Simulation summary

- Bi5O7Br in Cmce: r2SCAN+rVV10 shifted to the HSE06 gap direct absorption edge (α = 1 μm⁻¹) 4.12 eV, theoretical absorption threshold measured from the band-gap energy 0.16 eV, direct absorption edge (α = 10 μm⁻¹) 4.44 eV, direct-transition absorption coefficient α(589 nm) 0.00 per μm, theoretical maximum power conversion efficiency of a 0.5 μm thick solar cell from direct absorption 0.0 %
- HfCuZn2 in Cmcm: r²SCAN CIE 1976 lightness 75, a* 4, CIELAB b* 6, C* 7